Relaxed structures from a DFT study of interstitial Ta in InAlP2 (P-4m2)

They can include metastable forms and reference structures, such as a clean host or a free molecule. Learned potentials proposed many of the starting structures, and made any amorphous part.

A periodic cell (Al12In12P24Ta, charge +1, net moment 2 μB), relaxed in HSE06:
49
Lattice="-4.0164 -8.0328 -5.6938 4.0164 -8.0328 5.6938 -8.0328 4.0164 5.6938" pbc="T T T"
Al -6.004 -6.108 -2.897
Al -1.981 -10.209 -2.757
Al -1.99 -5.871 -2.754
P -5.838 -4.032 -1.685
P -2.022 -8.048 -1.608
P -2.012 -12.152 -1.469
P -6.042 -8.04 -1.524
P -1.963 -3.918 -1.486
In -7.714 -4.029 -0.135
In -4.028 -8.037 -0.012
In -3.964 -4.006 0.044
Ta -10.032 -4.02 1.394
P -0.012 -10.036 1.489
P -4.01 -6.034 1.54
P -0.019 -6.031 1.509
P 0.062 -14.132 1.561
P -4.036 -10.041 1.551
P -8.058 -6.001 1.567
P -8.073 -2.041 1.568
P -4.019 -1.998 1.563
P 0.066 -1.952 1.58
Al -2.004 -10 2.798
Al -6.022 -6.003 2.834
Al -2.01 -6.019 2.842
Al -6.035 -2.035 2.838
Al -1.99 -1.978 2.836
Al -6.021 -10.049 2.904
P 1.796 -8.033 4.042
P -6.027 -8.017 4.132
P -2.063 -8.029 4.142
P -5.996 -4.02 4.14
P -2.005 -4.003 4.119
P -6.009 -0.02 4.139
P -6.012 -12.042 4.285
In 3.721 -8.05 5.522
In -8.017 -4.011 5.632
In -7.989 -8.082 5.714
In -4.059 -8.041 5.715
In -0.114 -8.021 5.738
In -3.994 -4.013 5.693
In -0.044 -4.026 5.718
In -7.958 0.039 5.73
In -4.033 -0.003 5.72
P -3.996 -6.018 7.252
P -0.031 -6.017 7.279
P -3.996 -2.019 7.261
Al -6.04 -6.031 8.471
Al -6.044 -1.998 8.48
Al -2.017 -6.011 8.617

A periodic cell (Al12In12P24Ta, net moment 1 μB), relaxed in HSE06:
49
Lattice="-4.0164 -8.0328 -5.6938 4.0164 -8.0328 5.6938 -8.0328 4.0164 5.6938" pbc="T T T"
Al -5.999 -6.09 -2.873
Al -1.964 -10.203 -2.748
Al -2.026 -5.859 -2.721
P -2.029 -8.035 -1.622
P -5.865 -4.021 -1.65
P -1.994 -12.151 -1.462
P -6.047 -8.041 -1.523
P -1.951 -3.903 -1.449
In -7.802 -4.048 -0.164
In -8.058 -8.008 0.018
In -4.017 -8.01 -0.034
In -3.973 -3.997 0.055
Ta -10.057 -4.016 1.401
P -4.023 -10.023 1.523
P -0.003 -10.039 1.497
P -0.018 -6.034 1.511
P 0.068 -14.107 1.641
P -8.061 -6.01 1.59
P -4.015 -6.032 1.552
P -8.115 -2.052 1.597
P -4.03 -1.994 1.582
P 0.084 -1.948 1.631
Al -2.002 -10.007 2.8
Al -6.036 -6.02 2.844
Al -2.009 -6.025 2.847
Al -6.066 -2.03 2.838
Al -1.982 -1.98 2.834
Al -6.022 -10.048 2.854
P -5.975 -12.056 4.139
P -6.034 -8.041 4.134
P -2.052 -8.038 4.147
P 1.846 -8.031 4.05
P -6.008 -4.023 4.136
P -2.011 -4.008 4.124
P -6.025 -0.009 4.137
In 3.821 -8.015 5.481
In -8.037 -4.019 5.627
In -7.986 -8.113 5.746
In -4.064 -8.085 5.716
In -0.078 -8.037 5.725
In -4.008 -4.022 5.688
In -0.035 -4.027 5.709
In -7.949 0.073 5.765
P -4.007 -6.04 7.228
P -4.01 -2.009 7.23
P -0.008 -6.03 7.255
Al -6.031 -6.035 8.485
Al -6.041 -1.996 8.481
Al -2.008 -6.029 8.563

A periodic cell (Al12In12P24Ta, charge +3), relaxed in HSE06:
49
Lattice="-4.0164 -8.0328 -5.6938 4.0164 -8.0328 5.6938 -8.0328 4.0164 5.6938" pbc="T T T"
Ta -4.021 -7.998 -2.864
Al -6.158 -5.886 -2.86
P -2.067 -12.07 -1.579
P -6.053 -7.978 -1.568
P -1.982 -8.042 -1.573
P -2.027 -3.981 -1.569
P -6.031 -3.965 -1.539
In -8.026 -3.982 0.013
In -4.019 -4.009 -0.024
In -8.065 -8.053 0.139
In -4.005 -8.004 0.21
In 0.051 -8.008 0.151
P -0.005 -14.023 1.51
P -0.025 -10.107 1.543
P -7.989 -5.979 1.542
P -0.019 -5.912 1.544
P -7.986 -1.978 1.529
P -4.053 -2.004 1.507
P -0.04 -2.008 1.53
P -4.022 -10.078 1.557
P -4.024 -5.942 1.578
Al -6.027 -10.029 2.844
Al -9.943 -6.098 2.827
Al -2.127 -2.11 2.814
Al -9.938 -1.887 2.795
Al -2.015 -10.015 2.853
Al -6.022 -6.001 2.888
Al -2.013 -5.995 2.857
Al -6.01 -2.008 2.856
P -5.952 -12.045 4.109
P -5.971 -8.033 4.125
P -2.006 -8.008 4.114
P 1.926 -8.038 4.086
P -5.895 0.022 4.11
P -6.092 -3.997 4.168
P -2.055 -4.012 4.163
In -8.033 -7.95 5.526
In -7.969 -0.042 5.519
In -3.982 -8.002 5.684
In -0.03 -8.03 5.678
In -4.066 -4.031 5.699
In -0.039 -3.99 5.662
P -4.011 -6.024 7.238
P -0.027 -6.005 7.177
P -4.016 -2.057 7.268
Al -6.02 -6.028 8.49
Al -1.996 -6.015 8.503
Al -6.037 -2.007 8.513
In -4.024 -4.024 11.128

A periodic cell (Al12In12P24Ta, charge +3, net moment 2 μB), relaxed in HSE06:
49
Lattice="-4.0164 -8.0328 -5.6938 4.0164 -8.0328 5.6938 -8.0328 4.0164 5.6938" pbc="T T T"
Ta -4.02 -8.03 -2.861
Al -6.141 -5.875 -2.868
P -2.04 -12.032 -1.573
P -2.023 -3.96 -1.561
P -6.007 -8.005 -1.543
P -1.949 -7.973 -1.516
P -6.035 -3.971 -1.52
In -8.049 -3.983 0.01
In -4.016 -3.997 -0.014
In -3.925 -8.002 0.226
P -0.036 -14.054 1.518
P -8.021 -5.983 1.536
P -0.021 -5.978 1.549
P -8.018 -1.974 1.521
P -4.061 -1.992 1.513
P -0.063 -2.042 1.475
P -4.017 -10.077 1.568
P -0.026 -10.102 1.566
P -4.024 -5.941 1.582
Al -6.037 -10.02 2.831
Al -9.99 -6.026 2.845
Al -2.101 -2.135 2.78
Al -6.033 -2.003 2.831
Al -2.023 -10.021 2.871
Al -6.035 -6.009 2.859
Al -2.018 -6.011 2.864
Al -9.934 -1.919 2.862
P -5.977 -12.035 4.098
P -5.983 -8.026 4.112
P -2.01 -8.014 4.128
P 1.922 -8.007 4.076
P -6.049 -3.998 4.133
P -5.95 0.025 4.083
P -2.017 -4.021 4.158
In -7.981 -0.108 5.55
In -8.009 -7.938 5.558
In -4 -7.998 5.681
In -0.025 -8.019 5.68
In -4.033 -4.016 5.677
In -0.008 -3.994 5.672
In -7.899 -4.034 5.822
In -4.106 -0.004 5.79
P -4.025 -6.007 7.222
P -0.032 -6.006 7.196
P -4.019 -2.032 7.239
Al -6.019 -6.006 8.499
Al -2.019 -5.998 8.493
Al -6.026 -1.975 8.509
In -4.043 -4.083 11.127

A periodic cell (Al12In12P24Ta, charge -1, net moment 2 μB), relaxed in HSE06:
49
Lattice="-4.0164 -8.0328 -5.6938 4.0164 -8.0328 5.6938 -8.0328 4.0164 5.6938" pbc="T T T"
P -3.937 -6.089 -4.063
Al -5.982 -6.103 -2.87
Al -1.964 -10.212 -2.722
Al -2.024 -5.848 -2.703
P -5.854 -4.025 -1.655
P -2.016 -8.037 -1.646
P -1.996 -12.172 -1.467
P -6.049 -8.041 -1.504
P -1.953 -3.884 -1.456
In -7.806 -4.042 -0.181
In -8.07 -7.995 0.034
In -3.991 -8.011 -0.042
In -3.965 -3.995 0.056
Ta -10.049 -4.013 1.402
P -4.018 -10.029 1.52
P -0.009 -10.045 1.488
P -0.024 -6.028 1.504
P -8.072 -5.997 1.603
P -4.011 -6.033 1.552
P -8.122 -2.052 1.607
P -4.027 -1.989 1.585
P 0.096 -1.943 1.63
Al -6.023 -10.05 2.848
Al -1.998 -10.008 2.798
Al -6.042 -6.013 2.842
Al -2.006 -6.031 2.849
Al -6.071 -2.03 2.837
Al -1.972 -1.966 2.834
P 1.834 -8.036 4.043
P -5.987 -12.052 4.139
P -6.036 -8.041 4.124
P -6.01 -4.02 4.139
P -2.005 -4.004 4.115
P -6.024 -0.005 4.134
P -2.058 -8.042 4.152
In 3.817 -8.029 5.476
In -8.051 -4.017 5.627
In -7.984 -8.127 5.744
In -4.077 -8.091 5.723
In -0.078 -8.032 5.726
In -4.003 -4.02 5.684
In -0.03 -4.036 5.707
In -7.949 0.086 5.764
P -4.008 -6.036 7.227
P -4.018 -2.011 7.231
P -0.002 -6.03 7.267
Al -6.04 -6.032 8.483
Al -6.053 -2.004 8.487
Al -2.013 -6.024 8.565

A periodic cell (Al12In12P24Ta, charge -1), relaxed in HSE06:
49
Lattice="-4.0164 -8.0328 -5.6938 4.0164 -8.0328 5.6938 -8.0328 4.0164 5.6938" pbc="T T T"
Al -5.979 -6.091 -2.88
Al -1.99 -10.14 -2.749
Al -2.003 -5.933 -2.723
P -2.021 -8.052 -1.566
P -5.882 -4.019 -1.649
P -1.989 -12.125 -1.494
P -6.051 -8.038 -1.52
P -1.979 -3.942 -1.481
In -7.838 -4.016 -0.185
In -8.057 -7.982 0.029
In -4.019 -8.003 -0.027
In -3.985 -3.997 0.053
Ta -10.05 -4.014 1.405
P -4.016 -10.026 1.521
P 0.004 -10.049 1.492
P -0.013 -6.02 1.526
P 0.075 -14.116 1.629
P -8.069 -5.99 1.593
P -4.021 -6.024 1.567
P -8.1 -2.036 1.613
P -4.026 -1.992 1.587
P 0.072 -1.972 1.632
Al -6.019 -10.051 2.844
Al -1.992 -10.012 2.791
Al -6.056 -6.016 2.847
Al -6.071 -2.018 2.844
Al -1.971 -1.981 2.839
Al -2.006 -6.026 2.853
P 1.867 -8.042 4.048
P -5.991 -12.052 4.108
P -6.03 -8.046 4.131
P -2.036 -8.045 4.143
P -6.009 -4.018 4.141
P -2.012 -4.01 4.132
P -6.028 0.001 4.147
In 3.846 -8.046 5.481
In -8.036 -4.004 5.64
In -7.995 -8.128 5.739
In -4.05 -8.098 5.717
In -0.059 -8.035 5.725
In -4.013 -4.024 5.694
In -0.018 -4.029 5.698
In -7.984 0.079 5.751
P -4.012 -6.045 7.228
P -4.014 -2.004 7.228
P -0.002 -6.026 7.258
Al -6.035 -6.05 8.484
Al -6.037 -1.994 8.492
Al -2.014 -6.025 8.559

A periodic cell (Al12In12P24Ta, charge +5), relaxed in DD-RSH-CAM with forces of up to 0.22 eV/Å left:
49
Lattice="-4.0164 -8.0328 -5.6938 4.0164 -8.0328 5.6938 -8.0328 4.0164 5.6938" pbc="T T T"
Al -6.177 -5.881 -2.853
Ta -4.016 -8.036 -2.85
P -6.011 -8.042 -1.552
P -2.018 -8.028 -1.552
P -2.041 -3.966 -1.552
P -2.053 -12.101 -1.549
P -6.021 -3.987 -1.523
In -8.029 -3.984 0.015
In -4.028 -4.023 0.006
In -4.02 -8.033 0.298
P -0.007 -14.074 1.545
P -7.969 -5.984 1.547
P -7.984 -1.989 1.536
P -4.053 -2.007 1.521
P 0.006 -1.998 1.542
P -4.019 -10.122 1.594
P -0.03 -10.099 1.593
P -4.022 -5.95 1.61
P -0.023 -5.965 1.585
Al -6.03 -10.038 2.849
Al -9.899 -6.161 2.841
Al -2.155 -2.158 2.839
Al -9.899 -1.866 2.826
Al -2.028 -10.029 2.887
Al -6.012 -6.04 2.902
Al -2.022 -6.042 2.884
Al -6.014 -2.02 2.858
P -5.941 -12.048 4.1
P -5.966 -8.061 4.138
P -2.003 -8.036 4.139
P 1.916 -8.037 4.077
P -6.058 -4.017 4.133
P -5.943 0.027 4.087
P -2.022 -4.052 4.163
In -8.007 -7.86 5.53
In -7.991 -0.175 5.513
In -3.98 -8.007 5.696
In -0.023 -8.039 5.685
In -4.043 -4.045 5.686
In -0.029 -4.017 5.689
In -4.174 -0.023 5.85
In -7.848 -4.02 5.867
P -4.011 -6.024 7.234
P -0.035 -6.034 7.203
P -3.995 -2.067 7.247
Al -5.997 -6.02 8.491
Al -2.017 -6.001 8.5
Al -6.004 -2.019 8.504
In -4.026 -4.016 11.076

A periodic cell (Al12In12P24Ta, charge +4, net moment 1 μB), relaxed in DD-RSH-CAM with forces of up to 0.11 eV/Å left:
49
Lattice="-4.0164 -8.0328 -5.6938 4.0164 -8.0328 5.6938 -8.0328 4.0164 5.6938" pbc="T T T"
Ta -4.019 -8.005 -2.867
Al -6.159 -5.881 -2.848
P -2.069 -12.082 -1.582
P -2.006 -8.052 -1.555
P -6.025 -7.986 -1.552
P -2.031 -3.973 -1.566
P -6.018 -3.96 -1.543
In -8.021 -3.979 0.005
In -4.021 -4.005 -0.012
In -4.013 -8.008 0.261
P 0.012 -14.037 1.51
P -7.987 -5.982 1.535
P -7.987 -1.983 1.532
P -4.055 -1.995 1.514
P -0.037 -1.99 1.516
P -4.023 -10.093 1.579
P -0.031 -10.086 1.559
P -4.029 -5.933 1.598
P -0.026 -5.927 1.56
Al -6.033 -10.026 2.843
Al -9.928 -6.115 2.833
Al -2.129 -2.121 2.807
Al -6.014 -2.01 2.848
Al -9.93 -1.874 2.798
Al -2.021 -10.004 2.865
Al -6.028 -6.016 2.89
Al -2.021 -6.002 2.869
P -5.943 -12.041 4.092
P -5.98 -8.04 4.128
P -2.011 -8.006 4.122
P 1.912 -8.036 4.068
P -6.075 -4.001 4.141
P -5.92 0.028 4.082
P -2.039 -4.013 4.155
In -8.037 -7.896 5.526
In -7.972 -0.091 5.518
In -3.99 -8.002 5.687
In -0.031 -8.025 5.677
In -4.054 -4.033 5.687
In -0.034 -3.995 5.671
In -7.919 -3.987 5.84
In -4.114 -0.024 5.825
P -4.01 -6.019 7.233
P -0.021 -6.01 7.19
P -4.011 -2.057 7.256
Al -6.01 -6.024 8.483
Al -2.003 -6.001 8.492
Al -6.027 -2.011 8.501
In -4.029 -4.003 11.082

A periodic cell (Al12In12P24Ta, charge +3, net moment 2 μB), relaxed in DD-RSH-CAM with forces of up to 0.13 eV/Å left:
49
Lattice="-4.0164 -8.0328 -5.6938 4.0164 -8.0328 5.6938 -8.0328 4.0164 5.6938" pbc="T T T"
Ta -4.035 -8.042 -2.853
Al -6.096 -5.9 -2.903
P -2.043 -12.095 -1.557
P -2.039 -4.002 -1.567
P -6.019 -8.065 -1.519
P -1.97 -8.066 -1.513
P -6.026 -4.01 -1.53
In -8.032 -3.989 0.016
In -4.019 -4.037 -0.008
In -8.111 -8.025 0.114
In -3.946 -8.066 0.24
P -0.013 -13.984 1.505
P -4.054 -2.028 1.528
P -0.025 -2.007 1.521
P -4.015 -10.126 1.602
P -0.023 -10.057 1.554
P -7.994 -5.982 1.565
P -4.013 -5.984 1.587
P -0.019 -5.928 1.576
P -8.024 -2.003 1.558
Al -2.13 -2.142 2.843
Al -10 -1.942 2.815
Al -6.031 -10.042 2.852
Al -2.007 -10.05 2.877
Al -9.927 -6.105 2.887
Al -6.008 -6.03 2.882
Al -2.016 -6.041 2.877
Al -6.027 -2.029 2.851
P -5.971 -12.053 4.114
P -5.967 -8.045 4.128
P -2.004 -8.047 4.138
P 1.926 -8.042 4.076
P -6.041 -4.02 4.146
P -5.939 0.005 4.098
P -2.018 -4.056 4.169
In -7.995 -0.075 5.54
In -8.005 -7.908 5.561
In -0.017 -8.053 5.69
In -3.99 -8.027 5.706
In -4.033 -4.04 5.701
In -0.012 -4.033 5.695
In -7.918 -3.961 5.813
P -4.017 -6.032 7.245
P -0.026 -6.048 7.222
P -4.003 -2.042 7.247
Al -6.018 -6.039 8.502
Al -2.015 -6.02 8.516
Al -6.018 -2.014 8.509
In -4.042 -3.922 11.146

A periodic cell (Al12In12P24Ta, charge +2, net moment 3 μB), relaxed in DD-RSH-CAM:
49
Lattice="-4.0164 -8.0328 -5.6938 4.0164 -8.0328 5.6938 -8.0328 4.0164 5.6938" pbc="T T T"
Al -5.986 -6.108 -2.885
Al -1.996 -10.222 -2.684
Al -1.988 -5.859 -2.683
P -5.8 -4.029 -1.708
P -2.019 -8.046 -1.583
P -2.013 -12.181 -1.457
P -6.039 -8.036 -1.525
P -1.965 -3.891 -1.472
In -7.715 -4.026 -0.204
In -4.043 -8.041 0.009
In -3.965 -4.005 0.067
Ta -10.036 -4.021 1.426
P -0.008 -10.048 1.491
P -0.036 -6.02 1.522
P 0.091 -14.148 1.56
P -4.034 -10.045 1.563
P -8.1 -5.965 1.552
P -4.035 -6.038 1.553
P -8.096 -2.072 1.552
P -4.017 -1.992 1.578
P 0.076 -1.931 1.581
Al -1.998 -9.996 2.793
Al -6.047 -5.996 2.841
Al -2.029 -6.02 2.848
Al -6.04 -2.038 2.846
Al -6.024 -10.038 2.888
Al -1.993 -1.979 2.859
P 1.784 -8.037 4.016
P -6.032 -8.013 4.116
P -2.053 -8.032 4.133
P -6.003 -4.016 4.135
P -2 -4.004 4.114
P -6.021 -0.021 4.125
P -6.001 -12.049 4.258
In 3.733 -8.048 5.467
In -7.98 -8.084 5.707
In -4.055 -8.044 5.694
In -0.106 -8.023 5.737
In -8.001 -4.007 5.657
In -3.992 -4.014 5.688
In -0.05 -4.026 5.727
In -7.956 0.04 5.732
In -4.045 0.002 5.706
P -3.984 -6.028 7.246
P -0.001 -6.02 7.28
P -4 -2.011 7.254
Al -6.032 -6.031 8.454
Al -6.048 -2.003 8.465
Al -1.999 -6.027 8.591

A periodic cell (Al12In12P24Ta, charge +1, net moment 2 μB), relaxed in DD-RSH-CAM:
49
Lattice="-4.0164 -8.0328 -5.6938 4.0164 -8.0328 5.6938 -8.0328 4.0164 5.6938" pbc="T T T"
Al -6.004 -6.111 -2.9
Al -1.98 -10.21 -2.753
Al -1.991 -5.871 -2.751
P -5.827 -4.033 -1.701
P -2.023 -8.048 -1.607
P -2.013 -12.154 -1.473
P -6.043 -8.04 -1.529
P -1.962 -3.916 -1.491
In -7.703 -4.028 -0.14
In -4.031 -8.038 -0.01
In -3.963 -4.006 0.045
Ta -10.032 -4.02 1.403
P -0.013 -10.037 1.492
P -4.01 -6.035 1.546
P -0.021 -6.03 1.514
P 0.064 -14.138 1.563
P -4.038 -10.042 1.559
P -8.06 -5.995 1.569
P -8.075 -2.047 1.57
P -4.018 -1.998 1.569
P 0.068 -1.947 1.584
Al -2.003 -9.999 2.797
Al -6.023 -6.002 2.832
Al -2.01 -6.019 2.843
Al -6.036 -2.036 2.836
Al -1.989 -1.976 2.834
Al -6.021 -10.052 2.909
P 1.785 -8.033 4.029
P -6.027 -8.016 4.124
P -2.064 -8.029 4.136
P -5.995 -4.02 4.133
P -2.004 -4 4.111
P -6.009 -0.021 4.132
P -6.01 -12.042 4.292
In 3.711 -8.05 5.518
In -8.015 -4.011 5.633
In -7.987 -8.085 5.713
In -4.06 -8.043 5.716
In -0.116 -8.02 5.74
In -3.992 -4.013 5.693
In -0.046 -4.026 5.718
In -7.956 0.041 5.73
In -4.034 -0.001 5.721
P -3.994 -6.018 7.258
P -0.033 -6.016 7.287
P -3.994 -2.02 7.267
Al -6.041 -6.032 8.468
Al -6.043 -1.998 8.478
Al -2.017 -6.007 8.622

A periodic cell (Al12In12P24Ta, net moment 1 μB), relaxed in DD-RSH-CAM with forces of up to 0.10 eV/Å left:
49
Lattice="-4.0164 -8.0328 -5.6938 4.0164 -8.0328 5.6938 -8.0328 4.0164 5.6938" pbc="T T T"
P -3.948 -6.083 -4.052
Al -5.999 -6.093 -2.876
Al -1.963 -10.202 -2.744
Al -2.027 -5.86 -2.718
P -5.854 -4.022 -1.665
P -2.03 -8.035 -1.621
P -1.994 -12.153 -1.467
P -6.049 -8.042 -1.529
P -1.95 -3.903 -1.455
In -7.79 -4.047 -0.168
In -8.059 -8.006 0.018
In -4.02 -8.009 -0.032
In -3.972 -3.998 0.056
Ta -10.054 -4.017 1.411
P -4.025 -10.023 1.531
P -0.004 -10.04 1.501
P -0.019 -6.033 1.515
P -8.061 -6.003 1.592
P -4.015 -6.032 1.56
P -8.116 -2.058 1.599
P -4.03 -1.995 1.588
P 0.086 -1.939 1.632
Al -2.002 -10.006 2.799
Al -6.038 -6.019 2.844
Al -2.009 -6.024 2.848
Al -6.067 -2.031 2.836
Al -1.981 -1.978 2.831
Al -6.023 -10.051 2.858
P 1.835 -8.031 4.038
P -5.974 -12.055 4.148
P -6.034 -8.041 4.127
P -2.054 -8.037 4.142
P -6.007 -4.023 4.129
P -2.01 -4.005 4.116
P -6.025 -0.009 4.13
In 3.812 -8.015 5.477
In -8.035 -4.019 5.627
In -7.985 -8.115 5.746
In -4.064 -8.087 5.716
In -0.081 -8.036 5.727
In -4.006 -4.022 5.688
In -0.037 -4.026 5.709
In -7.948 0.075 5.766
P -4.005 -6.041 7.233
P -4.009 -2.009 7.235
P -0.011 -6.029 7.263
Al -6.031 -6.036 8.483
Al -6.042 -1.995 8.479
Al -2.009 -6.026 8.568

A periodic cell (Al12In12P24Ta, charge +3), relaxed in DD-RSH-CAM with forces of up to 0.12 eV/Å left:
49
Lattice="-4.0164 -8.0328 -5.6938 4.0164 -8.0328 5.6938 -8.0328 4.0164 5.6938" pbc="T T T"
Ta -4.022 -7.998 -2.865
Al -6.156 -5.887 -2.859
P -2.07 -12.069 -1.586
P -6.053 -7.978 -1.568
P -1.983 -8.042 -1.573
P -2.028 -3.982 -1.576
P -6.029 -3.966 -1.545
In -8.025 -3.981 0.013
In -4.018 -4.009 -0.024
In -8.063 -8.054 0.142
In -4.005 -8.003 0.216
In 0.049 -8.007 0.155
P -0.007 -14.023 1.508
P -0.025 -10.112 1.549
P -7.989 -5.977 1.549
P -7.987 -1.978 1.535
P -4.053 -2.003 1.514
P -0.04 -2.007 1.529
P -4.022 -10.082 1.566
P -4.025 -5.939 1.587
P -0.019 -5.907 1.55
Al -6.027 -10.029 2.844
Al -9.945 -6.097 2.827
Al -2.125 -2.108 2.814
Al -9.941 -1.889 2.794
Al -2.014 -10.015 2.854
Al -6.023 -6.001 2.889
Al -2.013 -5.994 2.857
Al -6.01 -2.009 2.857
P -5.948 -12.045 4.1
P -5.968 -8.032 4.119
P -2.006 -8.007 4.107
P 1.922 -8.039 4.077
P -5.888 0.022 4.102
P -6.096 -3.996 4.163
P -2.055 -4.011 4.157
In -8.033 -7.952 5.523
In -7.966 -0.039 5.515
In -3.981 -8.001 5.684
In -0.031 -8.03 5.677
In -4.068 -4.031 5.698
In -0.039 -3.99 5.662
P -4.011 -6.023 7.244
P -0.026 -6.006 7.182
P -4.017 -2.06 7.275
Al -6.02 -6.029 8.49
Al -1.995 -6.015 8.503
Al -6.037 -2.007 8.514
In -4.024 -4.023 11.122

A periodic cell (Al12In12P24Ta, charge -1, net moment 2 μB), relaxed in DD-RSH-CAM:
49
Lattice="-4.0164 -8.0328 -5.6938 4.0164 -8.0328 5.6938 -8.0328 4.0164 5.6938" pbc="T T T"
P -3.938 -6.096 -4.062
Al -5.983 -6.106 -2.873
Al -1.963 -10.211 -2.719
Al -2.025 -5.85 -2.7
P -5.845 -4.027 -1.67
P -2.018 -8.038 -1.642
P -1.995 -12.172 -1.471
P -6.052 -8.042 -1.509
P -1.951 -3.885 -1.461
In -7.794 -4.042 -0.183
In -8.071 -7.993 0.034
In -3.996 -8.01 -0.038
In -3.965 -3.996 0.057
Ta -10.047 -4.013 1.413
P -4.021 -10.029 1.528
P -0.009 -10.046 1.493
P -0.026 -6.028 1.509
P -8.073 -5.99 1.604
P -4.011 -6.034 1.56
P -8.123 -2.058 1.608
P -4.027 -1.99 1.59
P 0.098 -1.936 1.631
Al -1.998 -10.007 2.798
Al -6.043 -6.011 2.841
Al -6.071 -2.032 2.834
Al -1.971 -1.964 2.831
Al -6.024 -10.052 2.853
Al -2.006 -6.031 2.851
P 1.826 -8.036 4.03
P -5.986 -12.051 4.147
P -6.036 -8.04 4.117
P -2.058 -8.042 4.147
P -6.007 -4.02 4.133
P -2.005 -4.001 4.106
P -6.024 -0.006 4.126
In 3.807 -8.028 5.472
In -8.047 -4.017 5.627
In -7.983 -8.13 5.744
In -4.077 -8.093 5.723
In -0.079 -8.031 5.728
In -4 -4.021 5.684
In -0.033 -4.035 5.707
In -7.947 0.087 5.764
P -4.006 -6.037 7.233
P -4.016 -2.011 7.237
P -0.005 -6.028 7.274
Al -6.039 -6.034 8.481
Al -6.052 -2.002 8.485
Al -2.013 -6.02 8.57

A periodic cell (Al12In12P24Ta, charge -1), relaxed in DD-RSH-CAM:
49
Lattice="-4.0164 -8.0328 -5.6938 4.0164 -8.0328 5.6938 -8.0328 4.0164 5.6938" pbc="T T T"
P -3.944 -6.096 -4.066
Al -5.981 -6.096 -2.884
Al -1.989 -10.139 -2.747
Al -2.004 -5.936 -2.72
P -5.874 -4.022 -1.66
P -2.025 -8.054 -1.567
P -1.99 -12.126 -1.501
P -6.054 -8.038 -1.524
P -1.977 -3.942 -1.491
In -7.827 -4.016 -0.184
In -8.057 -7.979 0.032
In -4.023 -8.003 -0.024
In -3.982 -3.998 0.052
Ta -10.049 -4.015 1.416
P -4.016 -10.027 1.53
P 0.003 -10.049 1.493
P -0.014 -6.018 1.53
P -8.067 -5.979 1.595
P -4.02 -6.023 1.573
P -8.098 -2.046 1.612
P -4.027 -1.993 1.592
P 0.072 -1.961 1.63
Al -1.991 -10.012 2.791
Al -6.055 -6.014 2.848
Al -6.071 -2.02 2.842
Al -1.971 -1.978 2.836
Al -6.018 -10.052 2.851
Al -2.005 -6.024 2.853
P 1.86 -8.042 4.039
P -5.989 -12.052 4.121
P -6.031 -8.045 4.126
P -2.037 -8.044 4.136
P -6.005 -4.018 4.136
P -2.011 -4.007 4.124
P -6.027 0 4.141
In 3.838 -8.046 5.48
In -8.035 -4.002 5.637
In -7.996 -8.131 5.74
In -4.049 -8.1 5.717
In -0.062 -8.035 5.727
In -4.011 -4.023 5.695
In -0.019 -4.027 5.697
In -7.984 0.081 5.75
P -4.011 -6.045 7.234
P -4.011 -2.003 7.237
P -0.006 -6.024 7.264
Al -6.036 -6.05 8.48
Al -6.037 -1.995 8.49
Al -2.015 -6.023 8.565
